(001)-oriented Al2 Co1 Ru1 surface (space group P2$_1$), film thickness 9.3 Å by DFT (LDA) => average DOS within approximately ±0.2 eV of the Fermi level 1.086 states/eV per atom
Cd1 Pb1 Pt1, (110) slab, thickness ≈ 9 Å by DFT (PBE) => average DOS within approximately ±0.2 eV of the Fermi level 0.466 states/eV per atom
MoGeSi (space group I4mm), (110) surface, 4.6 Å film by DFT (PBEsol) => average DOS within approximately ±0.2 eV of the Fermi level 0.746 states/eV per atom
copper (Cu), (311) slab, film thickness 10.8 Å by DFT (LDA) => average DOS within approximately ±0.2 eV of the Fermi level 0.291 states/eV per atom
(11$\bar{2}$0)-oriented Ca1 Mn2 P2 surface (space group P$\bar{3}$m1), film thickness 7.5 Å by DFT (r2SCAN) => average DOS within approximately ±0.2 eV of the Fermi level 0.628 states/eV per atom, DOS spin polarization near E$_F$ -8.50 %, maximum site-projected spin moment 3.283 μB
TaMoN2, (10-10) film, about 7 Å thick by LDA (VWN) => average DOS within approximately ±0.2 eV of the Fermi level 0.447 states/eV per atom
rock-salt columbium carbide by DFT (PBEsol) => average DOS within approximately ±0.2 eV of the Fermi level 0.360 states/eV per atom, average Fermi velocity 8.180 10⁵ m/s
Pt1 Sn1, (10$\bar{1}$0) slab, thickness ≈ 7 Å by DFT (PBEsol) => average DOS within approximately ±0.2 eV of the Fermi level 0.470 states/eV per atom